Calculated properties

crystal  system  functional  remark  F-Si bond distance [angstrom]  F(adsorbate)-Hf(surface) bond distance [angstrom]  perpendicular height above the outermost heavy atom of the adsorbate-free substrate [angstrom]
am-HfO<sub>2</sub> with a surface F concentration of 6.7 at./nm²  F atom (bonded to Si, and to Hf of the surface; one of 3 alike) of intact adsorbed SiF4, areal coverage of 0.84 per square nanometer  r2SCAN+rVV10  one small patch, and a learned potential made the glass; the surface is metastable, as it has a lower form; a bond of the surface opens  1.76  2.15  -1.3